{"formula": "CsKAl2Pb2", "sg": "P4mm", "xc": "PET-MAD-S 1.6 (machine-learned potential)", "G_VRH [GPa]": 5.36, "Young's modulus E in the Hill approximation [GPa]": 13.34, "elastic stiffness c11 [GPa]": 42.67, "elastic stiffness c12 [GPa]": 1.77, "elastic stiffness c13 [GPa]": 7.99, "elastic stiffness c33 [GPa]": 4.54}
{"formula": "W2RuPt", "sg": "P4/mmm", "case": "on the lattice of W2RuNi", "xc": "PBEsol", "elastic stiffness c33 [GPa]": 727.2, "elastic stiffness c44 [GPa]": 295.2, "Voigt-Reuss-Hill Poisson ratio ν_VRH": 0.285, "v_L (polycrystal) [km s⁻¹]": 6.187, "aggregate shear-wave velocity V_S [km s⁻¹]": 3.390, "Debye temperature from elastic constants [K]": 469.7}